Calculated properties

According to r2SCAN, a Zn atom (bonded to 4 O and 1 H; to 4 O without the defect; 2.24 Å from the defect) at interstitial H (charge -1; as H on metal; nearest metals Zn at 1.7 Å, In at 1.9 Å, Zn at 2.2 Å, In at 2.5 Å and Zn at 2.9 Å) in a-InZnO (In:Zn = 1:3) (remark: such values missed their lab check; a learned potential made the glass; usually not the lowest form at this charge) has a ⁶⁷Zn quadrupolar coupling constant C_Q of -13.2 MHz and a η_Q of 0.63.
At the LAK on r2SCAN geometries level, a Zn atom (with a share of the trapped electrons; neighbours O at 1.93, 2.08 and 2.11 Å; nearest metal Ga at 2.39 Å; 1.62 Å from the defect) at an O vacancy with one H 2.4 Å away (charge -1; as H on metal; the missing O was bonded to 1 Ga and 2 Zn; the metals nearest to the vacant site are Ga at 1.4 Å, Zn at 1.6 Å, Zn at 1.7 Å, Ga at 3.3 Å and Ga at 3.4 Å) in amorphous Ga-Zn oxide (Ga:Zn = 1:1) (remark: such values missed their lab check; a learned potential made the glass; metals trap two of the electrons) shows a ⁶⁷Zn quadrupolar coupling constant C_Q of -28.1 MHz and a η_Q of 0.32.
At the HSE06 on r2SCAN geometries level, a Zn atom (bonded to 3 O and 1 H; to 4 O without the defect; 1.68 Å from the defect) at interstitial H (charge -1; as H on metal; nearest metals Zn at 1.6 Å, Zn at 1.7 Å, Zn at 2.9 Å, Zn at 3.1 Å and Ga at 3.2 Å) in a-GaZnO (Ga:Zn = 1:2) (remark: such values missed their lab check; a learned potential made the glass; usually not the lowest form at this charge) shows a ⁶⁷Zn quadrupolar coupling constant C_Q of -15.2 MHz.
At the r2SCAN level, a Zn atom (bonded to 4 O; 3.74 Å from the defect) at an O vacancy with one H 2.6 Å away (charge -1; as H on metal; the missing O was bonded to 2 In and 1 Zn; the metals nearest to the vacant site are In at 1.5 Å, In at 1.9 Å, Zn at 3.3 Å, Zn at 3.4 Å and Zn at 3.5 Å) in low-density non-crystalline InGaZnO4 (mass density 5.53 g/cm³) (remark: such values missed their lab check; a learned potential made the glass; the structure isn't a minimum in HSE06; metals trap two of the electrons, and in HSE06 such forms are almost never as stable as charge +1; the sign means little, as η is near 1) shows a ⁶⁷Zn quadrupolar coupling constant C_Q of -17.7 MHz and a η_Q of 0.99.
At the r2SCAN level, a Zn atom (bonded to 4 O and 1 H; to 4 O without the defect; 2.10 Å from the defect) at interstitial H (charge -1; as H on metal; nearest metals Ga at 1.6 Å, Zn at 2.1 Å, Zn at 2.8 Å, Ga at 2.9 Å and Zn at 3.5 Å) in a-GaZnO (Ga:Zn = 2:1) (remark: such values missed their lab check; a learned potential made the glass; usually not the lowest form at this charge; includes a lasting rearrangement of the glass) shows a ⁶⁷Zn quadrupolar coupling constant C_Q of 38.7 MHz and a η_Q of 0.46.
According to LAK on r2SCAN geometries, a Zn atom (bonded to 4 O at 1.95 to 1.99 Å) (the lower in coupling of 2 such) in a-InZnO (In:Zn = 1:2) (defect-free, quenched sample 7) (remark: such values missed their lab check; a learned potential made the glass) has a ⁶⁷Zn quadrupolar coupling constant C_Q of -10.4 MHz.
According to HSE06 on r2SCAN geometries, a Zn atom (bonded to 4 O; 3.29 Å from the defect) at an O vacancy (charge +2; the missing O was bonded to 2 Ga and 1 Zn; nearest metals Ga at 1.6 Å, Ga at 2.0 Å, Zn at 2.4 Å, Ga at 3.3 Å and Zn at 3.3 Å) in amorphous In-Ga-Zn-O (In:Ga:Zn = 1:3:6) (remark: such values missed their lab check; a learned potential made the glass; includes a lasting rearrangement of the glass) has a ⁶⁷Zn quadrupolar coupling constant C_Q of 30.7 MHz.
At the r2SCAN level, a Zn atom (with a share of the trapped electrons; neighbours O at 1.99, 2.00 and 2.19 Å; nearest metal Ga at 2.44 Å; 1.75 Å from the defect) at an O vacancy (charge 0; the missing O was bonded to 1 Ga and 3 Zn; nearest metals Ga at 1.6 Å, Zn at 1.7 Å, Zn at 2.6 Å, Zn at 2.8 Å and Ga at 3.2 Å) in a-GaZnO (Ga:Zn = 1:5) (remark: such values missed their lab check; a learned potential made the glass) shows a ⁶⁷Zn quadrupolar coupling constant C_Q of 25.7 MHz and a η_Q of 0.81.
At the LAK on r2SCAN geometries level, a Zn atom (bonded to 4 O; 3.10 Å from the defect) at an O vacancy holding one H (charge -1; as H on metal; the missing O was bonded to 1 In and 3 Zn; nearest metals Zn at 1.7 Å, In at 1.8 Å, Zn at 2.2 Å, Zn at 2.5 Å and Zn at 3.5 Å) in amorphous In-Ga-Zn-O (In:Ga:Zn = 1:1:2) (remark: such values missed their lab check; a learned potential made the glass; it may ionize in a larger cell; metals trap two of the electrons, and in HSE06 such forms are almost never as stable as charge +1) shows a ⁶⁷Zn quadrupolar coupling constant C_Q of -21.2 MHz.
According to LAK on r2SCAN geometries, a Zn atom (bonded to 4 O; 3.33 Å from the defect) at an O vacancy (charge 0; the missing O was bonded to 2 In and 2 Zn; nearest metals In at 1.5 Å, Zn at 2.0 Å, In at 2.5 Å, Zn at 2.5 Å and Zn at 3.3 Å) in a-InZnO (In:Zn = 1:5) (remark: such values missed their lab check; a learned potential made the glass; includes a lasting rearrangement of the glass) has a ⁶⁷Zn quadrupolar coupling constant C_Q of 20.8 MHz.
At the r2SCAN with semicore states level, a Zn atom (bonded to 4 O at 1.92 to 2.04 Å) in amorphous In-Ga-Zn-O (In:Ga:Zn = 3:2:1) (defect-free, quenched sample 7) (remark: such values missed their lab check; a learned potential made the glass) shows a ⁶⁷Zn quadrupolar coupling constant C_Q of 26.4 MHz.
According to r2SCAN, a Zn atom (bonded to 4 O; 3.59 Å from the defect) at an O vacancy (charge +2; the missing O was bonded to 3 In and 1 Ga; nearest metals In at 2.2 Å, In at 2.3 Å, In at 2.5 Å, Ga at 2.6 Å and Ga at 3.1 Å) in amorphous In-Ga-Zn-O (In:Ga:Zn = 2:1:3) (remark: such values missed their lab check; a learned potential made the glass; the sign means little, as η is near 1) has a ⁶⁷Zn quadrupolar coupling constant C_Q of 16.4 MHz and a η_Q of 0.93.